Computed values

DD-PBE0 on HSE06 geometries run on α-quartz silicon(IV) oxide, substitutional platinum impurity at the silicon site, charge 0, spin 1, about C2 symmetry finished: total spin population on the O atoms = 0.90 electrons, total spin population on the Pt atoms = 1.09 electrons, total spin population on the Si atoms = 0.01 electrons